Computed values

* tetragonal HfO4Zr [#115], -1% uniaxial strain parallel to [001]: GW (G₀W₀@LDA) theoretical E_gap 6.0 eV
* trigonal Mo2Nb [#164], biaxial ε_∥ = +3.6%, (0001) plane: r2SCAN (remark: without LO-TO splitting) highest optical phonon frequency at Γ 214 1/cm
* MoSb2 [Pnnm], on the lattice of CrSb2: LAK electronic density of states near the Fermi level (within about 0.4 eV) 0.655 states/eV per atom
* tetragonal CuO2Zn [#123]: MACE-MPA-0 (machine-learned potential) formation enthalpy -1.0 eV atom⁻¹
* In6Se5S, sheet: MS2 m_e* 0.21 m_0
* Sr2TiRuO6 [I4/m], +1% biaxial strain in the (001) plane: MACE-MPA-0 (machine-learned potential) energy difference ΔE with respect to the unstrained lattice 1.798 meV per atom, ⟨σ_∥⟩ (tension positive) 2.290 GPa
* trigonal Ge7Si9 [#156]: PBEsol (remark: doubtful: it includes the strain energy of another functional's geometry) formation enthalpy 0.0 eV atom⁻¹
* rhombohedral GaMgO4Sc [#160]: PBEsol mean atomic volume 11 Å³ per atom